First-principles data

* B6SbP5 [P31m]: RPA@r2SCAN ΔH_mix relative to BP (P63mc) and BSb (P63mc) 50.90 meV atom⁻¹